gaseous SiH2BrI⁻, doublet, anion of: bromoiodosilane
functional: ωB97X-D3(BJ)
ZPE: 0.468 eV
harmonic frequency of the softest vibrational mode: 100 cm^-1
harmonic wavenumber of the highest-frequency mode: 2191 cm^-1

gaseous GaHBr⁻, singlet, anion of: bromohydridogallium
functional: ωB97X-D3(BJ)
ZPE: 0.134 eV

gaseous LaFCl2, name: dichlorofluorolanthanum
functional: ωB97X-D3(BJ)
ZPE: 0.088 eV

gaseous Te(OH)(OiPr)⁻, doublet, anion of: hydroxo(isopropoxo)tellurium
functional: ωB97X-D3(BJ)
ZPE: 2.977 eV

gaseous InH2(PH3), name: dihydrido(phosphine)indium
functional: ωB97X-D3(BJ)
ZPE: 1.021 eV
harmonic frequency of the softest vibrational mode: 109 cm^-1
harmonic wavenumber of the highest-frequency mode: 2518 cm^-1

gaseous PtCl(CO)⁺, singlet, cation of: carbonylchloroplatinum
functional: ωB97X-D3(BJ)
ZPE: 0.260 eV

gaseous nPrSH⁺, doublet, cation of: 1-propanethiol
functional: ωB97X-D3(BJ)
ZPE: 2.805 eV

gaseous MgH(NHMe)⁺, doublet, cation of: hydrido(methylamido)magnesium
functional: ωB97X-D3(BJ)
ZPE: 1.554 eV
harmonic frequency of the softest vibrational mode: 120 cm^-1
harmonic wavenumber of the highest-frequency mode: 3486 cm^-1

gaseous MoF4Cl2, name: dichlorotetrafluoromolybdenum
functional: ωB97X-D3(BJ)
ZPE: 0.341 eV
harmonic frequency of the softest vibrational mode: 86 cm^-1
harmonic wavenumber of the highest-frequency mode: 735 cm^-1

gaseous PbOCl⁺, singlet, rearranged, cation of: chlorooxolead
functional: ωB97X-D3(BJ)
ZPE: 0.091 eV

gaseous FCN, name: cyanogen fluoride
functional: ωB97X-D3(BJ)
ZPE: 0.283 eV

gaseous Mo(NtBu)Cl2⁺, doublet, cation of: (tert-butylimido)dichloromolybdenum
functional: ωB97X-D3(BJ)
ZPE: 3.543 eV

gaseous SOF3⁺, singlet, cation of: trifluorooxosulfur
functional: ωB97X-D3(BJ)
ZPE: 0.431 eV
harmonic frequency of the softest vibrational mode: 368 cm^-1
harmonic wavenumber of the highest-frequency mode: 1576 cm^-1

gaseous ScCl3(OMe2), name: trichloro(dimethyl ether)scandium
functional: ωB97X-D3(BJ)
ZPE: 2.353 eV

gaseous Sb(CF3)Cl2⁺, doublet, cation of: dichloro(trifluoromethyl)antimony
functional: ωB97X-D3(BJ)
ZPE: 0.442 eV
harmonic frequency of the softest vibrational mode: 20 cm^-1
harmonic wavenumber of the highest-frequency mode: 1378 cm^-1

gaseous MoCl2(OMe)⁻, quintet, anion of: dichloro(methoxo)molybdenum
functional: ωB97X-D3(BJ)
ZPE: 1.165 eV
harmonic frequency of the softest vibrational mode: 53 cm^-1
harmonic wavenumber of the highest-frequency mode: 3025 cm^-1